crystal  symmetry  system  functional  remark  elastic Debye temperature [K]  experiment
Se  P3_121  -  PBE  doubtful: it relaxed to a cell whose proportions differ from the given one's by over 8%  128.1  Debye temperature 151.7 K (0 to 4.5 K, calorimetric)
HfAl2SrO6  P4/mmm  -  r2SCAN+rVV10  -  713.9  -
ZnHgS2  P3m1  -  PBEsol  -  226.4  -
B1 PbS  -  started as Pmmn  PBE  -  220.5  Debye temperature 227 K (200 K, calorimetric)
RbPb2PBr2  P-6m2  -  RPBE  -  150.9  -
In3P2As  Imm2  -  PBE  doubtful  263.5  -
In4P3As  Cm  -  PET-OMat-S (machine-learned potential)  -  275.1  -
WCo3  Pm-3m  -  r2SCAN+rVV10  -  523.7  -